Computed values

Q: What does GGA-PBE give for BaSrCuO3 (space group C2/m) (C2/m order with 44% unlike pairs)?
A: The E − E(C2/m order, 56% unlike pairs) is -1.396 meV per atom.